transition-state theory on HSE06-D3(BJ)//r²SCAN+rVV10 run on amorphous Al2O3 surface with an OH density of 7.2 nm⁻², reaction O-H* + MoO2Cl2 → O-MoO2Cl* + HCl at a full inhibitor layer of CF3COOH (bound by CF3COOH + OH* → C2O2F3* + H2O; 3.6 per nm²), supercell area 1.11 nm², p_gas = 10 Pa (remark: not checked against measurements; an unconfirmed saddle; one patch of a glass that a learned potential made; the slab has a lower form; with estimated vibrations) finished: Arrhenius activation energy of the reaction from the adsorbed state (400 °C) = 1.53 eV, log10 of the rate constant of the reaction from the adsorbed state in s⁻¹ (400 °C) = 1.7, log10 of the reaction probability per collision (400 °C) = -10.8
TASK run on an O vacancy near the interface of SiO2 on Si(111), 2.5 Å into the amorphous SiO2 from interface 2, at a site bonded to 2 Si (remark: one site in one model; one charge is only metastable; a lower state of another sort isn't counted; the same calculation in HSE06 missed its lab check) finished: transition level above valence band of Si (+1/0) = -2.90 eV
transition-state theory on rev-vdW-DF2//r²SCAN+rVV10 run on W(110) (clean surface), (cyclopentadienyl)tris(dimethylamido)hafnium adsorbed on a full inhibitor layer of butanethiol (bound by BuSH → C4H9* + S* + ½ H2; 2.7 per nm²), 1.48 nm² supercell (remark: not checked against measurements; with estimated vibrations) finished: Arrhenius activation energy of molecular desorption (250 °C) = 0.70 eV, log10 of the rate constant of molecular desorption in s⁻¹ (150 °C) = 10.8, log10 of the rate constant of molecular desorption in s⁻¹ (250 °C) = 12.4
harmonic transition-state theory on optB88-vdW//rev-vdW-DF2 run on the reaction CH3Br* → CH3* + Br* on Si-terminated hexagonal MoSi2(10-11) (remark: the same calculation in rev-vdW-DF2 missed its lab check on barriers) finished: log10 of the forward rate constant in s⁻¹ (200 °C) = 3.9, log10 of the forward rate constant in s⁻¹ (300 °C) = 5.2, log10 of the forward rate constant in s⁻¹ (400 °C) = 6.2, log10 of the reaction probability per collision from the gas (300 °C) = -5.7
r²SCAN-D4//ωB97X-D3(BJ) run on gaseous AcOEt, name: ethyl acetate (remark: not checked against measurements; the ion is at best metastable) finished: adiabatic electron affinity (the anion is in loosely held pieces) = -0.13 eV
r²SCAN+rVV10//rev-vdW-DF2 run on Al(CH3)2/Ru(10-15) (remark: the same calculation in rev-vdW-DF2 missed its lab check; some starts fell apart, so it may be short-lived) finished: formation energy (against Al(s), CH4(g) and H2(g)) = -1.65 eV
r2SCAN run on Ni2Si in Pnma, free-standing 0.64 nm diameter [001] nanowire, 21 atoms per repeat, as Ni14Si7 (remark: this method missed its lab check on elements' work functions; counted from a Fermi level inside its gap) finished: work function = 4.67 eV
r2SCAN run on copper dialuminide in I4/mcm, tetragonal, Hf_Al (remark: not checked against measurements) finished: formation energy relative to that of Hf's most stable site (extreme Cu-rich limit, where a native defect costs no energy) = 0.00 eV, formation energy relative to that of Hf's most stable site (extreme Al-rich limit, where a native defect costs no energy) = 0.00 eV, formation energy relative to that of Hf's most stable site (chemical potentials midway between their two extremes) = 0.00 eV
r2SCAN run on polar orthorhombic (Pca21) HfO2 with Pb on 9.38% of the cation sites and compensating vacancies on 4.69% of the O sites, stress-free, one quasi-random Hf29Pb3O61 cell, uniform polarization reversal with the polar and spacer layers swapping roles (remark: not checked against measurements) finished: switching barrier = 65.5 meV per formula unit, energy of the reversed state relative to the start, with the dopants left in place = 48.7 meV per formula unit, spontaneous polarization (half the charge switched along c) = 40.4 μC/cm²
r²SCAN+rVV10//rev-vdW-DF2 run on AlH(CH2CHCH2)(ads) on CoAl(110) with Al/Co termination (remark: the same calculation in rev-vdW-DF2 missed its lab check; the slab's lower magnetic state isn't used) finished: formation energy (against Al(s), CH4(g) and H2(g)) = 0.96 eV
rev-vdW-DF2 run on β-Si3N4(0001) with 6.0 NH2/nm² and 6.0 NH/nm², band of the N-Si stretch of SiH3 bonded to N (mixed with the Si-N stretch of NH bonded to two Si; one mode per cell) at the reacting site after the step N-H* + SiH3(NiPr2) → N-SiH3* + HNiPr2, cell area 1.5 nm² (remark: not checked against measurements; the product may have lower forms) finished: infrared intensity (per cell, field normal to the surface) = 57 km/mol
r2SCAN run on amorphous In-Ga-Zn-O (In:Ga:Zn = 10:1:1), O atom (bonded to 3 In and 1 Zn; 3.96 Å from the defect) at interstitial H (charge +1; as a hydroxyl; nearest metals In at 2.5 Å, In at 2.6 Å, In at 2.6 Å, In at 2.9 Å and In at 3.1 Å) (remark: not checked against measurements; a learned potential made the glass; without the cell's charged background, about 0.2 eV higher per unit of positive charge; with the core hole its sign may differ) finished: initial-state O 1s binding-energy shift (relative to its element's mean in the defect-free film) = 0.28 eV, initial-state O 1s binding-energy shift (relative to the same atom without the defect) = 0.03 eV
HSE06 run on silicon, nearest-neighbor B_Si–Si_i pair, charge 0, spin 1/2, about Cs symmetry, nucleus: Si with 4 Si at 2.34 to 2.35 Å, 3.48 Å from the atom with the most spin, mean of 2 alike (remark: this charge is never the stable one; the isotropic part lacks core polarization) finished: isotropic ²⁹Si hyperfine coupling a = -27.3 MHz, axial ²⁹Si hyperfine coupling b (A∥ = a + 2b) = -3.31 MHz
rev-vdW-DF2 run on SiH2I adsorbed on Si-terminated IrSi(011) (axes b < a < c) (remark: some starts fell apart, so it may be short-lived) finished: net Bader charge on the adsorbate = 0.47 e, work function change on adsorption (one adsorbate per 1.57 nm²) = -0.26 eV, highest harmonic wavenumber of the adsorbate = 2150 cm-1
HSE06 run on gallium(III) nitride, Nb_Ga, chemical potentials referenced to the elemental phases (remark: a hybrid suits this metal reservoir poorly; not checked against measurements) finished: formation energy with Fermi level in mid gap = -0.36 eV, most stable charge with Fermi level in mid gap = 2 e, formation energy with Fermi level at valence band top (charge +2) = -3.57 eV, formation energy with Fermi level at valence band top (charge +1) = -1.20 eV, formation energy with Fermi level at valence band top (charge 0) = 1.84 eV
optB86b-vdW run on 5-layer stack of WSe2 in AbA BcB CaC BcB AbA stacking, stacking notation starts at the bottom, capitals mark anions (remark: not checked against measurements) finished: computed band gap = 1.08 eV
LDA run on wurtzite-type GaN with indium substituted on 33.3% of the cation sites, (0001)-oriented film at +2% biaxial strain, single Ga32In16N48 special quasirandom structure (remark: not checked against measurements) finished: electromechanical coupling kt² = 4.5 %
HSE06 ΔSCF run on pseudomorphic Al0.25Ga0.75N/GaN(0001), Ga atom (bonded to 4 N at 1.89 to 2.34 Å and 1 H at 1.94 Å; bonded to the added H; 3.4 Å into the Al0.25Ga0.75N from the interface at the Ga face (0001) of GaN) at interstitial H (charge +1; 5.4 Å into the Al0.25Ga0.75N from the interface at the Ga face (0001) of GaN) in a stack (remark: atoms' shifts narrowly missed their lab check; one small model of the interface; the alloy is an ordered stand-in) finished: core-level Ga 2p binding-energy shift (relative to the same atom without the defect) = 1.13 eV
r²SCAN+rVV10 run on amorphous SiO2 with 4.1 OH per nm², reaction O-H* + (O)2Si(OEt)2* → (O)3Si(OEt)* + EtOH (later ligand exchange; following O-H* + Si(OEt)4 → O-Si(OEt)3* + EtOH and then O-H* + O-Si(OEt)3* → (O)2Si(OEt)2* + EtOH; the grafted Si is bonded to two O of the surface), 1.45 nm² cell (remark: this method missed its lab check on barriers; may be largely strain; one patch of a glass that a learned potential made) finished: activation barrier = 1.81 eV, reverse barrier (from the adsorbed products) = 0.88 eV
transition-state theory on HSE06-D3(BJ)//r²SCAN+rVV10 run on hydroxylated β-Ga2O3(010) with 5.8 terminal and 5.8 bridging OH/nm², reaction O-H* + GaMe3 → O-GaMe2* + CH4 (first ligand exchange), 1.37 nm² surface cell (remark: r2SCAN+rVV10 missed its lab check on barriers) finished: log10 of the rate constant of crossing the barrier in s⁻¹ (from the adsorbed state, 300 °C) = 6.5, log10 of the rate constant of crossing the barrier in s⁻¹ (from the adsorbed state, 400 °C) = 7.5
r2SCAN run on glassy InGaZnO4, Ga atom (bonded to 4 O; 3.92 Å from the defect) at interstitial H (charge -1; as H on metal; nearest metals Zn at 1.8 Å, Ga at 1.8 Å, In at 2.1 Å, In at 2.7 Å and Zn at 3.1 Å) (remark: not checked against measurements; a learned potential made the glass; usually not the lowest form at this charge; without the cell's charged background, about 0.2 eV higher per unit of positive charge; with the core hole its sign may differ) finished: initial-state Ga 1s binding-energy shift (relative to its element's mean in the defect-free film) = -0.39 eV, initial-state Ga 1s binding-energy shift (relative to the same atom without the defect) = -0.12 eV
PBE0-D3(BJ) run on gas-phase reaction Pd(MeCp)(allyl) → Pd(allyl) + MeCp finished: shortest Pd-C distance to the leaving ligand in the reactant = 2.262 Å, longest Pd-C distance to the leaving ligand in the reactant = 2.407 Å, total Wiberg-Mayer bond order to the leaving ligand = 0.74, Bader charge on the leaving ligand in the reactant = -0.28 e, electronic dissociation energy to unrelaxed fragments = 338 kJ/mol
RPBE on r²SCAN+rVV10 geometries run on W adatom on a free-standing 1H-MoSe2 monolayer with two neighbouring V_Se2 column vacancies, top and bottom Se missing in each (remark: not checked against measurements; leaving the opening costs more; a lower state that displaces an atom of the sheet isn't counted) finished: barrier to pass through the sheet from its deepest site = 0.89 eV
r²SCAN+rVV10 run on interstitial C inside the layer in free-standing monolayer 1T-SnS2 (remark: depends on the cell's size; the same atoms are lower as another defect; not checked against measurements) finished: formation energy when neutral (from graphite) = 3.86 eV